Simulation summary

HSE06+D3 predicts that O in Cmcm (remark: doubtful: two programs disagree under rev-vdW-DF2) has a mean distance to the nearest neighbour of 1.207 Å.
r2SCAN meta-GGA gives Sr2Bi2O7 in C2/m (on the lattice of Ba2Bi2O7) a mean distance to the nearest neighbour of 2.132 Å and a mean distance from the Sr site to its 6 nearest neighbours of 2.620 Å.
r2SCAN meta-GGA gives Ti₂WRu₃Si₃ in No. 38 (with the lattice vectors of Zr₂WRu₃Si₃) a mean distance to the nearest neighbour of 2.533 Å and a mean distance from the Ti site to its 11 nearest neighbours of 2.848 Å.
r2SCAN meta-GGA predicts that Pt3Ir2Co5 in P3m1 (+2.25% biaxial strain in the (0001) plane, other dimensions held) has a mean distance to the nearest neighbour of 2.568 Å, a shortest distance from Ir to its first shell of neighbours of 2.623 Å and a longest distance from Ir to its first shell of neighbours of 2.843 Å.
DFT (PBEsol) gives In₆Al₂O in No. 225 (with the lattice vectors of Y₆Al₂O) a mean distance to the nearest neighbour of 2.586 Å and a mean distance from the In site to its first shell of neighbours of 2.370 Å.
rev-vdW-DF2 gives W₂Zr₂Se₃Te₅ in No. 156 (with the lattice vectors of W₂Mo₂Se₃Te₅) a mean distance to the nearest neighbour of 2.699 Å and a mean distance from the Zr site to its 6 nearest neighbours of 2.781 Å.
r2SCAN meta-GGA gives Ta₅W₃ in No. 123 (uniaxial [001] strain of -2.4%, laterally clamped) a mean distance to the nearest neighbour of 2.764 Å, a shortest distance from Ta to its first shell of neighbours of 2.754 Å and a longest distance from Ta to its first shell of neighbours of 3.248 Å.
r2SCAN meta-GGA gives Cd₂Sn₂PSb₃ in No. 5 ((001)-plane biaxial strain: +2.4%, cell clamped out of plane) a mean distance to the nearest neighbour of 2.708 Å, a shortest distance from Sn to its first shell of neighbours of 2.604 Å and a longest distance from Sn to its first shell of neighbours of 2.874 Å.
r2SCAN meta-GGA predicts that AgAlO₂ in No. 166 (with the lattice vectors of AgGaO₂) has a mean distance to the nearest neighbour of 2.017 Å and a mean distance from the Al site to its 6 nearest neighbours of 1.970 Å.
HSE06 hybrid DFT gives SrCaLa2Ag2Se6 in Pm (on the lattice of SrCaLa2Ag2Te6) a mean distance to the nearest neighbour of 2.943 Å and a mean distance from the Se site to its first shell of neighbours of 3.069 Å.
r2SCAN meta-GGA predicts that KHgBr₃ in No. 221 (with the lattice vectors of TlHgBr₃) has a mean distance to the nearest neighbour of 2.996 Å and a mean distance from the K site to its 12 nearest neighbours of 3.913 Å.
r2SCAN meta-GGA predicts that Fe7SnAl4 in P-3m1 (on the lattice of Fe7GaAl4) has a mean distance to the nearest neighbour of 2.428 Å and a mean distance from the Sn site to its 14 nearest neighbours of 2.752 Å.
HSE06 hybrid DFT predicts that Ca₃SeTe₂ in No. 164 (with the lattice vectors of Ca₃STe₂) has a mean distance to the nearest neighbour of 3.055 Å and a mean distance from the Se site to its 6 nearest neighbours of 2.991 Å.
r2SCAN meta-GGA predicts that ZrSi₂ in No. 181 (with the lattice vectors of TaSi₂) has a mean distance to the nearest neighbour of 2.565 Å and a mean distance from the Zr site to its 10 nearest neighbours of 2.700 Å.
DFT (PBEsol) gives Pt3Rh2Al in Cmmm (on the lattice of Pt3Cu2Al) a mean distance to the nearest neighbour of 2.571 Å and a mean distance from the Rh site to its 12 nearest neighbours of 2.694 Å.
r²SCAN+D3(BJ) predicts that HfTi₂Te₆ in No. 162 ((0001)-plane biaxial strain: +2.4%, cell clamped out of plane) has a mean distance to the nearest neighbour of 2.810 Å, a shortest distance from Hf to its first shell of neighbours of 2.869 Å and a longest distance from Hf to its first shell of neighbours of 2.869 Å.
DFT (PBEsol) predicts that Mn₃FePt₂ in No. 123 (with the lattice vectors of Mn₃FeNi₂) has a mean distance to the nearest neighbour of 2.385 Å and a mean distance from the Pt site to its 14 nearest neighbours of 2.685 Å.
HSE06 hybrid DFT predicts that BaBi₂HfO₆ in No. 146 (+0.75% [0001]/[1-100] shear strain) has a mean distance to the nearest neighbour of 2.178 Å, a shortest distance from Bi to its first shell of neighbours of 2.192 Å and a longest distance from Bi to its first shell of neighbours of 2.670 Å.
r2SCAN meta-GGA gives Ti6Si2BC in C2/m (+2% biaxial strain in the (001) plane, other dimensions held) a mean distance to the nearest neighbour of 2.261 Å, a shortest distance from Si to its first shell of neighbours of 2.652 Å and a longest distance from Si to its first shell of neighbours of 3.371 Å.
r2SCAN meta-GGA gives BaCdTiSe₄ in No. 11 ((100)-plane biaxial strain: +2%, cell clamped out of plane) a mean distance to the nearest neighbour of 2.561 Å, a shortest distance from Ti to its first shell of neighbours of 2.392 Å and a longest distance from Ti to its first shell of neighbours of 2.398 Å.
r2SCAN meta-GGA gives Al4ZrTi2O12 in R-3 (+3% uniaxial strain along [11-20], other dimensions held) a mean distance to the nearest neighbour of 1.888 Å, a shortest distance from Zr to its first shell of neighbours of 2.126 Å and a longest distance from Zr to its first shell of neighbours of 2.144 Å.
DFT (PBEsol) predicts that NbTiPt₆ in No. 123 (with the lattice vectors of NbCrPt₆) has a mean distance to the nearest neighbour of 2.761 Å and a mean distance from the Ti site to its 12 nearest neighbours of 2.762 Å.
DFT (PBEsol) predicts that Fe₆CoMn₂Ni₃ in No. 99 (with the lattice vectors of Fe₆CoPt₂Ni₃) (remark: doubtful) has a mean distance to the nearest neighbour of 2.506 Å and a mean distance from the Mn site to its 12 nearest neighbours of 2.577 Å.
DFT (PBEsol) predicts that Fe₂Co₄Si₃Ge in No. 25 (uniaxial [001] strain of +2%, laterally clamped) has a mean distance to the nearest neighbour of 2.360 Å, a shortest distance from Si to its first shell of neighbours of 2.309 Å and a longest distance from Si to its first shell of neighbours of 2.564 Å.
r2SCAN meta-GGA gives HfNbTaTiC₄ in No. 2 ((100)-plane biaxial strain: -2.4%, cell clamped out of plane) a mean distance to the nearest neighbour of 2.184 Å, a shortest distance from Hf to its first shell of neighbours of 2.232 Å and a longest distance from Hf to its first shell of neighbours of 2.247 Å.
HSE06 hybrid DFT gives Ag₂AlGaO₄ in No. 10 (with the lattice vectors of Ag₂ScAlO₄) a mean distance to the nearest neighbour of 2.013 Å and a mean distance from the Ga site to its 6 nearest neighbours of 2.034 Å.
DFT (PBEsol) predicts that MnCN₂ in No. 187 (with the lattice vectors of FeCN₂) has a mean distance to the nearest neighbour of 1.458 Å and a mean distance from the Mn site to its 6 nearest neighbours of 2.109 Å.
r2SCAN meta-GGA predicts that Ga₂Al₅As₄Bi₃ in No. 160 (with the lattice vectors of Ga₂Al₅P₄Bi₃) has a mean distance to the nearest neighbour of 2.485 Å and a mean distance from the As site to its 4 nearest neighbours of 2.469 Å.
DFT (PBEsol) predicts that Ti₄ZrFe₅ in No. 123 (with the lattice vectors of Hf₄ZrFe₅) has a mean distance to the nearest neighbour of 2.673 Å and a mean distance from the Ti site to its 8 nearest neighbours of 2.667 Å.
HSE06+D3 gives SrSb₄O₆Br₂ in No. 139 ((001)-plane biaxial strain: +1.5%, cell clamped out of plane) a mean distance to the nearest neighbour of 2.339 Å, a shortest distance from Br to its first shell of neighbours of 3.114 Å and a longest distance from Br to its first shell of neighbours of 4.233 Å.
r2SCAN meta-GGA gives Sr₃HfTiMnO₉ in No. 156 (with the lattice vectors of Ba₃HfTiMnO₉) a mean distance to the nearest neighbour of 2.125 Å and a mean distance from the Sr site to its 12 nearest neighbours of 2.840 Å.
DFT (PBEsol) gives fct CoPt (120° spiral magnetic order) a mean distance to the nearest neighbour of 2.623 Å.